Simulation summary

clean Si(001)-2×1 with rebonded SB steps, reaction SiH2(g) → SiH2* (addition to dangling bonds; the Si atom bridges the two sites) at two neighbouring rebonded atoms at a step's foot (bare Si and bare Si), 4.73 nm² cell by r²SCAN+rVV10 (remark: a structure isn't fully relaxed; the steps were kept buckled, though a level form with spins is lower in some methods) => newly formed Si–Si bond length in the product (shorter of two) 2.41 Å, length after reaction of the longer of the two Si-Si bonds formed 2.41 Å